1. Sc4Se3SCl4 (space group No. 13): r2SCAN+D4 volume per atom 24.5 Å³/atom
2. La7C36O6 (space group P-31m): r2SCAN+rVV10 volume per atom 12.1 Å³/atom
3. Y4CoIr3Al4 (space group No. 6): r²SCAN volume per atom 18.9 Å³/atom
4. Zr3Pd2InN (space group No. 227): GGA-PBEsol volume per atom 16.5 Å³/atom